| compound | space group | system | functional | remark | smallest-magnitude principal value of the ²⁹Si hyperfine tensor [MHz] | ²⁹Si principal hyperfine coupling constant (intermediate in magnitude) [MHz] | largest-magnitude principal value of the ²⁹Si hyperfine tensor [MHz] |
|---|---|---|---|---|---|---|---|
| 4H-SiC | P63mc | Mg on Si's site next to P on C's site, 4H polytype, charge +1, spin 1, on the quasi-cubic site of C and the quasi-cubic site of Si, about Cs symmetry, nucleus: Si with 4 C at 1.85 to 1.88 Å, 1.85 Å from the atom with the most spin, mean of 2 alike, the higher in isotropic coupling's size of 2 such | HSE06 | the isotropic part lacks core polarization | 15.1 | 16.0 | 16.6 |
| diamond cubic Si | Fd-3m, no. 227 | substitutional gold atom adjacent to a vanadium interstitial defect, charge -1, spin 3/2, about C3v symmetry, nucleus: Si with 3 Si at 2.34 to 2.35 Å, 1 Au at 2.46 Å and 1 V at 2.72 Å, 2.72 Å from the atom with the most spin, mean of 3 alike | HSE06 | sensitive to the k-mesh; the isotropic part lacks core polarization | 20.8 | 24.0 | 28.0 |
| beta-Si3N4 | P63/m | Ge on Si's site next to P on Si's site, charge 0, spin 1/2, about C1 symmetry, nucleus: Si with 4 N at 1.72 to 1.74 Å, 5.93 Å from the atom with the most spin | HSE06 | this charge is never the stable one; the isotropic part lacks core polarization | -24.2 | -24.3 | -28.4 |